{"formula": "a-SiO2 functionalized with OH at 4.1 groups/nm²", "case": "N atom (in a molecule with no bond to the surface; bonded to C and N; accepting an H bond from O) of intact adsorbed 1,2,4-triazole, adsorbed at an areal density of 0.69/nm²", "xc": "r2SCAN ΔSCF on r2SCAN+rVV10 geometries", "remark": "its lab check passed, but had no case like this; one small patch, and a learned potential made the glass; the surface is metastable, as it has a lower form", "core-level N 1s binding energy (from the vacuum level of the adsorbate-free surface, calibrated to one measured line) [eV]": 405.99}
{"formula": "a bilayer of α-In2Se3-type Ga2S3 (fourfold side down) on α-In2Se3-type Ga2S3 (fourfold side up) in AcBbA CbBaC stacking", "case": "sites lettered from the bottom, anions in capitals", "xc": "rev-vdW-DF2 with spin-orbit coupling", "remark": "not checked against measurements", "valence band maximum relative to the vacuum above (at 0.31 of the way from Γ to M) [eV]": -6.955, "share of the valence band maximum on layer 1 from the bottom [%]": 50, "share of the valence band maximum on layer 2 from the bottom [%]": 50, "conduction band minimum relative to the vacuum above (at Γ) [eV]": -5.468, "share of the conduction band minimum on layer 1 from the bottom [%]": 50, "share of the conduction band minimum on layer 2 from the bottom [%]": 50}
{"formula": "gaseous GaCl(NH2)2", "case": "name: diamidochlorogallium", "xc": "B2GP-PLYP-D3(BJ)//ωB97X-D3(BJ)", "remark": "not checked against measurements", "adiabatic ionization energy [eV]": 9.30, "adiabatic electron affinity [eV]": 0.37, "anion vertical detachment energy [eV]": 1.76}
{"formula": "sinoite (disilicon dinitride oxide)", "case": "V_N-C_N complex, charge -1, spin 1/2, about C1 symmetry, nucleus: Si with 1 O at 1.64 Å and 2 N at 1.72 to 1.75 Å, with the most spin", "xc": "DD-PBE0 on HSE06 geometries", "remark": "the isotropic part lacks core polarization", "isotropic ²⁹Si hyperfine coupling a [MHz]": -815, "axial ²⁹Si hyperfine coupling b (A∥ = a + 2b) [MHz]": -47.7}
{"formula": "bulk InAs (F-43m) in which 3.7% of the arsenic sites are occupied by germanium (impurity density 6.6×10²⁰ cm⁻³)", "case": "periodic supercell, dopant charge state q = 0, undoped r2SCAN+rVV10 cell parameters, site point group -43m", "xc": "r2SCAN meta-GGA", "remark": "not checked against measurements", "mean nearest-neighbor distance of Ge [Å]": 2.589, "displacement of Ge from the lattice site [Å]": 0.00, "mean nearest-neighbor distance of the replaced atom in the undoped host [Å]": 2.634}
{"formula": "gaseous Mo(NtBu)(OH)2", "case": "name: (tert-butylimido)dihydroxomolybdenum", "xc": "ωB97M-V//ωB97X-D3(BJ)", "remark": "not checked against measurements", "anion vertical detachment energy [eV]": 1.14}
{"formula": "reconstructed fluorinated monoclinic HfO2(-111) surface bearing F, after replacement of 2.3 O atoms per nm² with 2 F each", "case": "reaction O(surface) + F2(g) → 2 F(surface) + 1/2 O2(g), surface unit cell of 1.31 nm²", "xc": "RPBE//r2SCAN+rVV10", "remark": "not checked against measurements; a rebuilt layer, which a real surface needn't reach", "mean reaction energy (from zero up to this coverage) [eV]": -4.16}
{"formula": "amorphous TiO2 with 4.1 OH per 100 Å² of surface", "case": "reaction O-H* + HfCl4 → O-HfCl3* + HCl at a full inhibitor layer of bis(dimethylamino)dimethylsilane (bound by SiMe2(NMe2)2 + H* → SiC4H12N* + C2H7N; 2.0 per nm²), less one molecule per cell,, 1.46 nm² surface unit cell", "xc": "rev-vdW-DF2//r2SCAN+rVV10", "remark": "not checked against measurements; from a constrained structure, not a true saddle; one patch of a glass that a learned potential made", "transition-state energy (relative to the separated reactants) [eV]": -1.17, "activation barrier (from the adsorbed state) [eV]": 0.35, "shift of the transition-state energy by the inhibitor (inhibited less uninhibited surface, each at its best site) [eV]": 0.00}
{"formula": "amorphous Si3N4 film surface with NH2 and NH site densities of 4.3 and 4.3 nm⁻², respectively", "case": "reaction N-H* + Hf(NO3)4 → N-Hf(NO3)3* + HNO3 at a full inhibitor layer of acetic acid (bound by AcOH + NH2* → C2H3O2* + NH3; 4.3 per nm²), 1.16 nm² surface unit cell", "xc": "HSE06-D3(BJ)//r2SCAN+rVV10", "remark": "not checked against measurements; from a constrained structure, not a true saddle; its edge-sharing tetrahedra may be unusually reactive; one patch of a glass that a learned potential made; the slab has a lower form", "transition-state energy (relative to the separated reactants) [eV]": 0.78, "activation barrier (from the adsorbed state) [eV]": 1.94, "shift of the transition-state energy by the inhibitor (inhibited less uninhibited surface, each at its best site) [eV]": 1.57}
{"formula": "cleavage of the In–N bond by HF in water for the In(OH)2(H2O)-NH2 cluster model of InN", "case": "extra explicit waters: 3, etchant: 1 M, path: new group binds to the metal first", "xc": "PBE0-D3(BJ)/SMD//B3LYP-D4", "remark": "this method missed its lab check; the metal has fewer neighbors than in many solids, so may react far more easily than its film; the metal may hold too few waters; ωB97M-V's barriers on metals are below measured ones", "Gibbs energy barrier at 25 °C (largest rise from the reactants or any minimum reached first) [kJ/mol]": 47.4, "log10 of the Eyring rate per bond in s⁻¹ (25 °C, 1 mol/L of etchant)": 4.5}
{"formula": "InGaZnO4 in a low-density amorphous state at 4.75 g/cm³", "case": "O atom (bonded to 2 In and 1 Ga; 3.26 Å from the defect) at an O vacancy (charge +2; the missing O was bonded to 3 In and 1 Ga; nearest metals In at 2.4 Å, In at 2.6 Å, Ga at 2.7 Å, In at 3.0 Å and Zn at 3.6 Å)", "xc": "r2SCAN meta-GGA", "remark": "not checked against measurements; a learned potential made the glass; the structure isn't a minimum in HSE06; includes a lasting rearrangement of the glass; without the cell's charged background, about 0.2 eV higher per unit of positive charge; with the core hole its sign may differ", "initial-state O 1s binding-energy shift (relative to its element's mean in the defect-free film) [eV]": 0.25, "initial-state O 1s binding-energy shift (relative to the same atom without the defect) [eV]": 0.60}
{"formula": "neutral K atom interacting with a neutral Xe atom in vacuum", "case": "most stable electronic state found, E = 0 for the dissociated atoms", "xc": "scalar-relativistic PBE0", "remark": "not checked against measurements", "interaction energy (1.2 Å apart) [eV]": 97.29, "interaction energy (1.3 Å apart) [eV]": 69.91, "interaction energy (1.4 Å apart) [eV]": 51.45, "interaction energy (1.5 Å apart) [eV]": 38.00, "interaction energy (1.6 Å apart) [eV]": 28.31, "interaction energy (1.8 Å apart) [eV]": 15.75}
{"formula": "hexagonal ScRuP", "sg": "P-62m, #189", "case": "at the r2SCAN equilibrium geometry", "xc": "LAK", "ballistic conductance per area (across the (0001) plane) [×10¹⁵ S/m²]": 0.805, "ballistic conductance per area (across the (10-10) plane) [×10¹⁵ S/m²]": 0.132, "ballistic conductance per area (across the (11-20) plane) [×10¹⁵ S/m²]": 0.131, "ballistic conductance per area (across the (10-11) plane) [×10¹⁵ S/m²]": 0.683}
{"formula": "an isolated pair of neutral Na and Kr atoms", "case": "lowest electronic state found, relative to the separate atoms", "xc": "scalar-relativistic r2SCAN", "remark": "not checked against measurements", "interaction energy (3 Å apart) [eV]": 0.122, "interaction energy (3.25 Å apart) [eV]": 0.069, "interaction energy (3.5 Å apart) [eV]": 0.038}
{"formula": "OSG (SiCOH) with a Si-CH2-Si to Si-O-Si ratio of 1:3 (Si32C16O48H32 cell)", "case": "reaction Si-O + HF → Si-F + H-O of one molecule with one Si-O bond, single typical site: bond length 1.63 Å, Si under attack with 4 O neighbors, departing O with 2 Si neighbors and a bond angle of 144°", "xc": "PBE0-D3(BJ) on r2SCAN+rVV10 geometries", "remark": "the glass is a bond-switching model; the highest of 2 saddles", "computed gap of the cell at Γ (at the transition state) [eV]": 6.94}
{"formula": "diamond cubic Si", "sg": "Fd-3m", "case": "Mg on Si's site, charge -1, spin 1/2, about C3v symmetry, nucleus: Mg with 4 Si at 2.49 to 2.66 Å, part of the defect, 2.66 Å from the atom with the most spin", "xc": "PBEsol on HSE06 geometries", "remark": "the isotropic part lacks core polarization", "isotropic ²⁵Mg hyperfine coupling a [MHz]": -0.42, "axial ²⁵Mg hyperfine coupling b (A∥ = a + 2b) [MHz]": -2.17}
{"formula": "amorphous In-Ga-Zn oxide (In:Ga:Zn = 3:2:1)", "case": "In atom (bonded to 5 O; to 6 O without the defect; 2.38 Å from the defect) at an O vacancy (charge +2; the missing O was bonded to 3 In and 1 Ga; nearest metals Ga at 2.1 Å, In at 2.3 Å, In at 2.4 Å, In at 2.8 Å and Zn at 2.9 Å)", "xc": "LAK on r2SCAN geometries", "remark": "such values missed their lab check, which had only other elements; a learned potential made the glass; includes a lasting rearrangement of the glass", "quadrupole coupling C_Q of ¹¹⁵In [MHz]": 204}
{"formula": "aqueous wet-etch step in which water, with help from H2SO4, breaks the Si-O bond of the low-k OSG model Si(CH3)(OH)2-OSiH3", "case": "associative mechanism, 3 additional explicit waters, preformed etchant complex at 1 mol/L", "xc": "r2SCAN-D4/SMD//B3LYP-D4", "remark": "this method missed its lab check; the change with temperature is unreliable", "log10 of the Eyring rate per bond in s⁻¹ (80 °C, 1 mol/L of preassociated etchant)": 0.3, "log10 of the Eyring rate per bond in s⁻¹ (160 °C, 1 mol/L of preassociated etchant)": 0.9}
{"formula": "the gas-phase dissociative ionization e⁻ + SiH3(OtBu) → SiH2(OtBu)⁺ + H + 2 e⁻", "xc": "ωB97M-V//ωB97X-D3(BJ)", "remark": "not checked against measurements", "thermochemical threshold energy at 0 K [eV]": 10.48}
{"formula": "Sc on W's site in free-standing monolayer 2H-WSe2", "xc": "r2SCAN+rVV10", "remark": "such values missed their lab check", "transition level above valence band (+1/0) [eV]": -0.18, "transition level below conduction band (+1/0) [eV]": 1.88, "transition level relative to the vacuum level (+1/0) [eV]": -5.52, "transition level above valence band (0/-1) [eV]": 0.76, "transition level below conduction band (0/-1) [eV]": 0.95, "transition level relative to the vacuum level (0/-1) [eV]": -4.59}
{"formula": "amorphous In-Zn oxide (In:Zn = 5:1)", "case": "O atom (neighbours In at 2.05 Å (which has 4 O), In at 2.07 Å (5 O), In at 2.11 Å (5 O); 2.75 Å from the defect) at an O vacancy (charge 0; the missing O was bonded to 3 In; nearest metals In at 1.9 Å, In at 2.5 Å, In at 2.5 Å, In at 3.1 Å and In at 3.3 Å)", "xc": "HSE06 ΔSCF on r2SCAN geometries", "remark": "not checked against measurements; a learned potential made the glass; it may ionize in a larger cell", "core-level O 1s binding-energy shift (relative to its element's mean in the defect-free film) [eV]": -0.41}
{"formula": "TiO2 in the rutile structure with Ga on 2 of the Ti sites and 1 O site left vacant in 8 formula units", "case": "lowest-energy configuration found, (001) film under 0% biaxial strain, space group Cm, ideal rutile axes with a ≤ b, single domain at 0 K and constant strain", "xc": "r2SCAN+rVV10 with PBEsol's Born charges and ε∞", "remark": "this method missed its lab check; functionals disagree on whether it's polar; undoped rutile TiO2 comes out much too soft", "lowest principal static permittivity": 53.0, "middle principal static permittivity": 85.8, "highest principal static permittivity": 510}
{"formula": "reaction in water with HF and SiF3(OP(O)(OH)2) as reactants and SiF4 and H3PO4 as products", "case": "pure water as a continuum only, non-dissociated solutes at 1 mol/L", "xc": "DLPNO-CCSD(T)/CBS//B3LYP-D4 plus ωB97M-V/SMD solvation", "remark": "checked against only a few measurements; the continuum hydrates HF too weakly", "Gibbs energy of reaction at 25 °C [kJ/mol]": -36.9}
{"formula": "amorphous In2O3", "case": "O atom (bonded to 4 In; 3.94 Å from the defect) at an O vacancy (charge +2; the missing O was bonded to 4 In; nearest metals In at 2.1 Å, In at 2.2 Å, In at 2.9 Å, In at 3.0 Å and In at 3.9 Å)", "xc": "r2SCAN meta-GGA", "remark": "not checked against measurements; a learned potential made the glass; without the cell's charged background, about 0.2 eV higher per unit of positive charge; with the core hole its sign may differ", "initial-state O 1s binding-energy shift (relative to its element's mean in the defect-free film) [eV]": 0.10, "initial-state O 1s binding-energy shift (relative to the same atom without the defect) [eV]": 0.14}